DFT results

At the HSE06 level, neutral aluminum on the gallium site in Co3GaAl3 [R-3m] (28-atom simulation cell, with respect to the elemental phases) (remark: doubtful: it includes the strain energy of another functional's geometry) shows a formation energy E_f of -0.42 eV.

At the r²SCAN+SOC level, neutral tantalum on the niobium site in Ta4Nb [I4/m] (25-atom supercell, Nb-rich conditions) (remark: doubtful: it includes the strain energy of another functional's geometry) shows a formation energy E_f of 0.03 eV.

According to BLYP, a neutral native beryllium interstitial in BeZnSe2 [P-4m2] (32-atom simulation cell, with respect to the elemental phases) (remark: doubtful: it includes the strain energy of another functional's geometry) has a formation energy E_f of 3.51 eV.

According to r²SCAN+D3(BJ), neutral bismuth on the antimony site (next to 3 Se and 3 Te) in Bi4Sb2Se3Te6 [P3m1] (60-atom simulation cell, with respect to the elemental phases) has a formation energy E_f of -0.44 eV.

At the HSE06 level, a neutral tantalum vacancy (3-fold site) in Hf2Ta2C3 [R3m] (28-atom simulation cell, with respect to the elemental phases) (remark: doubtful: it includes the strain energy of another functional's geometry) shows a formation energy E_f of 4.67 eV.

According to AM05, a neutral In-on-Yb antisite in YbCu4In [F-43m] (24-atom cell, from the pure elements) (remark: doubtful: it includes the strain energy of another functional's geometry) has a formation energy E_f of 1.60 eV.

According to HSE06, a neutral native antimony interstitial in YZnSbO [P4/nmm] (32-atom simulation cell, with respect to the elemental phases) (remark: doubtful: it includes the strain energy of another functional's geometry) has a formation energy E_f of 3.39 eV.

At the PBEsol level, a neutral antimony vacancy (3-fold site) in a sheet of Sb2AsS2 (30-atom simulation cell, with respect to the elemental phases) shows a formation energy E_f of 1.83 eV.

According to HSE06, a neutral native calcium interstitial in CaPd2Ga3 [P6/mmm] (36-atom simulation cell, with respect to the elemental phases) (remark: doubtful: it includes the strain energy of another functional's geometry) has a formation energy E_f of 2.02 eV.

According to PBEsol, a neutral Cu vacancy in CaCu2Zn9 [P6/mmm] (36-atom cell, from the pure elements) has a formation energy E_f of 0.79 eV.

According to PBEsol, a neutral palladium vacancy (next to 4 Ni and 8 Pd) in Pd6NiAg [P4/mmm] (32-atom simulation cell, with respect to the elemental phases) has a formation energy E_f of 1.30 eV.

At the PET-MAD-S 1.6 (machine-learned potential) level, a neutral indium vacancy (site 1 of 5) in In5AlP5As [Pm] (24-atom simulation cell, with respect to the elemental phases) shows a formation energy E_f of 3.63 eV.

According to WC, a neutral S interstitial in LaSF [P63/mmc] (24-atom cell, from the pure elements) has a formation energy E_f of 1.73 eV.

At the r²SCAN+rVV10 level, neutral cobalt on the silicon site (next to 5 Co, 2 Fe and 6 Si) in FeCo3Si4 [R3] (32-atom simulation cell, with respect to the elemental phases) (remark: doubtful: it includes the strain energy of another functional's geometry) shows a formation energy E_f of 1.24 eV.

At the MACE-MPA-0 (machine-learned potential) level, a neutral rubidium vacancy in CsRbHgTe [F-43m] (32-atom simulation cell, with respect to the elemental phases) shows a formation energy E_f of 1.38 eV.

According to PET-OMat-S (machine-learned potential), a neutral Ti vacancy (site 3 of 6) in Ti2CoCu [P4mm] (48-atom cell, from the pure elements) has a formation energy E_f of 2.87 eV.

At the HSE06 level, a neutral F interstitial in RbSbTe2 [R-3m] (28-atom cell, from the pure elements) (remark: doubtful: it includes the strain energy of another functional's geometry) shows a formation energy E_f of -2.33 eV.

According to PBEsol, neutral copper on the gold site in ZrAuCu4 [F-43m] (24-atom simulation cell, with respect to the elemental phases) has a formation energy E_f of 0.96 eV.

At the HSE06 level, neutral bismuth on the antimony site in Ag4BiSb [F-43m] (48-atom simulation cell, with respect to the elemental phases) (remark: doubtful: it includes the strain energy of another functional's geometry) shows a formation energy E_f of -0.28 eV.

According to r²SCAN+rVV10, a neutral sulfur vacancy (next to 2 Mo and 1 V) in V2ReMoS8 [Pmm2] (24-atom simulation cell, with respect to the elemental phases) has a formation energy E_f of 2.93 eV.

According to PBEsol, a neutral Sb-on-Ca antisite in Ca4InSb [P4/mmm] (24-atom cell, from the pure elements) has a formation energy E_f of 0.39 eV.

At the r²SCAN+rVV10 level, a neutral iron vacancy in iron(III) oxybromide (FeOBr) [P2/c] (24-atom simulation cell, with respect to the elemental phases) (remark: doubtful: it includes the strain energy of another functional's geometry) shows a formation energy E_f of 5.28 eV.

At the SevenNet-l3i5 (machine-learned potential) level, neutral bromine on the bismuth site in PrBi2O4Br [P4/mmm] (32-atom simulation cell, with respect to the elemental phases) shows a formation energy E_f of 7.13 eV.

At the SOGGA11 level, a neutral oxygen vacancy in hafnium germanate (HfGeO4) [P4/nbm] (48-atom simulation cell, with respect to the elemental phases) (remark: doubtful: it includes the strain energy of another functional's geometry) shows a formation energy E_f of 3.34 eV.

According to HSE06+D3(BJ), the neutral vacancy (site 4 of 4) in phosphorus (P) [Amm2] (24-atom simulation cell, with respect to the elemental phases) (remark: doubtful: it includes the strain energy of another functional's geometry) has a formation energy E_f of 2.07 eV.

According to PET-OMat-S (machine-learned potential), neutral interstitial hydrogen in RuAgBi2O6 [R3] (30-atom simulation cell, with respect to the elemental phases) has a formation energy E_f of -0.58 eV.

According to MACE-MPA-0 (machine-learned potential), a neutral Pd vacancy in a sheet of PdSeO3 (40-atom cell, from the pure elements) (remark: doubtful: it relaxed to a cell whose proportions differ from the given one's by over 8%) has a formation energy E_f of 1.58 eV.

According to MACE-MPA-0 (machine-learned potential), neutral tin on the nickel site (next to 6 Sn and 3 Y) in YNiSn [P31m] (27-atom simulation cell, with respect to the elemental phases) has a formation energy E_f of 2.02 eV.

At the r2SCAN level, a neutral rubidium vacancy (10-fold site) in RbSO2H [C2/m] (40-atom simulation cell, with respect to the elemental phases) shows a formation energy E_f of 4.90 eV.

At the TPSS level, neutral niobium on the zirconium site in ZrNbGe2Sb2 [P4mm] (24-atom simulation cell, with respect to the elemental phases) (remark: doubtful: it includes the strain energy of another functional's geometry) shows a formation energy E_f of 0.91 eV.

According to LDA, a neutral silver vacancy in SrYAgSe3 [C2/m] (36-atom simulation cell, with respect to the elemental phases) (remark: doubtful: it includes the strain energy of another functional's geometry) has a formation energy E_f of 0.70 eV.

According to r²SCAN+D3(BJ)-ATM+SOC, a neutral barium vacancy in BaCuN [P42/mmc] (24-atom simulation cell, with respect to the elemental phases) has a formation energy E_f of 4.06 eV.